crystal & functional & remark & result \\
\hline
V_OH defect (one H inside an O vacancy) in amorphous SnO$_{2}$ & r²SCAN & a learned potential made the glass; not checked against measurements; in r2SCAN it would probably ionise first at some sites & standard deviation over sites of the lowest single-hop barrier (charge +1, from H on metal to a hydroxyl) 0.45 eV; standard deviation over sites of the lowest single-hop barrier (charge +1, H moves among the metals) 0.80 eV \\
interstitial O in non-crystalline In-Zn oxide of metal ratio In:Zn = 1:1 & HISS & a learned potential made the glass; not checked against measurements; it may sooner change its charge at most sites; a lower hop is often missed; the sites that gave a value needn't be typical & standard deviation over sites of the lowest single-hop barrier (charge -2, the spare oxide ion moves on) 0.34 eV \\
interstitial chlorine in amorphous Ga$_{2}$O$_{3}$ & HISS & a learned potential made the glass; not checked against measurements; a lower hop is often missed; one hop doesn't show how mobile it is & standard deviation over sites of the lowest single-hop barrier (charge -1, Cl moves to another place) 0.72 eV \\
interstitial H in non-crystalline In-Si oxide of metal ratio In:Si = 5:1 & DD-PBE0 & a learned potential made the glass; not checked against measurements & standard deviation over sites of the lowest single-hop barrier (charge +1, the proton moves to another O) 0.30 eV \\
Cl_i defect in amorphous In-Ga-Zn oxide, cation ratio In:Ga:Zn = 4:2:3 & r²SCAN & a learned potential made the glass; not checked against measurements; a lower hop is often missed; one hop doesn't show how mobile it is & standard deviation over sites of the lowest single-hop barrier (charge -1, Cl moves to another place) 0.33 eV \\
O-site vacancy in 1:1 Sn:Zn amorphous oxide (cation atomic ratio) & DD-PBE0 & a learned potential made the glass; not checked against measurements & standard deviation over sites of the lowest single-hop barrier (charge +2, the vacancy moves) 0.28 eV \\
O-site vacancy in 5:1 In:Ti amorphous oxide (cation atomic ratio) & DD-PBE0 & a learned potential made the glass; not checked against measurements & standard deviation over sites of the lowest single-hop barrier (charge +2, the vacancy moves) 0.34 eV \\
O vacancy capturing one H in amorphous Ga-Sn-O (Ga:Sn = 1:1) & r²SCAN & a learned potential made the glass; not checked against measurements & standard deviation over sites of the lowest single-hop barrier (charge +1, from H on metal to a hydroxyl) 0.15 eV \\